potassium dimolybdate (K₂Mo₂O₇) (P1̄) by BLYP -> static dielectric constant κ 13; vs lab value: static permittivity = 7.5 (ceramic, microwave, conventionally sintered)
ScF3 (Pm-3m) by B3LYP -> static dielectric constant κ 7